Simulation summary

When Pt_i in 2H-WSe2 is calculated with HSE06, the nearest-neighbor Pt-Se distance (charge state 0) is 2.31 angstrom.
When Mo-substitutional Pt in freestanding ML 2H-MoSe2 is calculated with HSE06 (remark: such sites, shapes and spins missed their lab check), the Pt–Se bond length to the nearest neighbor (q = +2) is 2.49 angstrom, the Bader charge on Pt (q = +2) is -0.12 e, the Pt–Se bond length to the nearest neighbor (q = +1) is 2.44 angstrom, the Bader charge on Pt (q = +1) is -0.10 e, the Pt–Se bond length to the nearest neighbor (q = 0) is 2.43 angstrom and the Bader charge on Pt (q = 0) is -0.08 e.